First-principles data

With WC, we obtain for ScZr3Si4 [Imm2] a cell volume per atom of 17.4 Å³ per atom.